Simulation summary

- hexagonal Mn₂Ti₃Si₃ (P6₃/mcm): r2SCAN bulk modulus 149 GPa
- tetragonal InCsO₂ (I4̄2d): r2SCAN+rVV10 bulk modulus 52 GPa